DFT results

According to r2SCAN+rVV10, a rearranged configuration of a-Si₃N₄ with surface NH₂ and NH after HF adsorption at 6.9 molecules/nm² (1.16 nm² slab cell) (remark: a rebuilt layer, which a real surface needn't reach; one patch of a glass that a learned potential made; the starting surface has a lower form) has a LUMO level of the upper half of the slab relative to vacuum of -1.01 eV.